Simulation summary

[DD-r2SCAN + one-dimensional multiphonon theory with HSE06 coupling] monoclinic hafnium oxide (space group No. 14), Sr(Hf)-H(i) associate, total magnetic moment 1 μB for q = 0 and 0 μB for q = -1 (remark: one charge is never the lowest (negative U); the host also self-traps holes; from an extrapolated curve; near or past the s-wave limit, so it only shows fast capture; such values missed their lab check badly, and real capture can be far faster): hole capture cross section by direct multiphonon emission at 300 K for the defect in charge state -1 = 5.6e-14 cm²